Simulation summary

* Mo6AsTe6Br (space group R-3, #148), (01-12) surface plane: RPBE (remark: relaxed again to a volume 10% larger than its try's) RPBE adsorption energy of H -0.23 eV
* Pd2GaSi (space group P21, #4), (210) surface plane: r²SCAN surface formation energy 0.96 J m-2
* strontium tungsten oxide (space group Cmc21, #36): r²SCAN, with faces that a learned potential relaxed and DFT didn't 5 nm particle formation energy from slabs optimized with a machine learning potential rather than DFT -2.703 eV per atom
* Ta2O5 (space group C2/c), (001) surface: r²SCAN surface formation energy 0.90 J m-2
* Hf2Al3C4 (space group P63/mmc, #194), (0001) surface plane: the study of adsorption in HSE06+D4 (starting from r²SCAN's structures) energy of adsorption of oxygen from D4-corrected HSE06 -1.45 eV
* Y7V8O24 (space group Cm, #8): r²SCAN heat of formation -3.24 eV per atom
* Al4Sb3As (space group Pmn21, #31), (210) surface plane: r²SCAN+rVV10 surface formation energy 0.70 J m-2
* Sr4Zr3Ti3O16 (space group C2, #5): the study of doping limits (r²SCAN, against HSE06's band edges) n-type pinning energy below the CBM -0.49 eV